First-principles data

DFT (PBEsol) gives Fe6CoSi (space group P4/mmm) (+0.5% (110) biaxial strain) a net magnetic moment μ of 1.76 μB/atom.

v2-sregTM predicts that Co3AgAl4 (space group P3m1) (on the lattice of Co3CuAl4) has a net magnetic moment μ of 0.52 μB/atom.

PBEsol+U gives Ca2VO4 (space group I-42d) (ferromagnetic order) a net magnetic moment μ of 0.14 μB/atom.

r²SCAN+rVV10 predicts that AgCrP2S6 (silver chromium thiophosphate) (space group P2/c) (under uniaxial strain of +2.4% in the [001] direction, other dimensions fixed) (remark: not the ground state) has a net magnetic moment μ of 0.30 μB/atom.

MVS gives IrCr2AsO8 (space group Cmmm) (remark: doubtful) a net magnetic moment μ of 0.33 μB/atom.

vdW-DF2 gives FePt4Ni4 (space group I4/mmm) (uniaxial strain ε = -1.6% along [100]) a net magnetic moment μ of 0.72 μB/atom.

r²SCAN+rVV10 gives MnRuBr6 (space group C2/m) (-0.8% (010) biaxial strain) a net magnetic moment μ of 0.84 μB/atom.

r2SCAN meta-GGA gives CrIn12 (space group Im-3) (remark: not the ground state) a net magnetic moment μ of 0.31 μB/atom.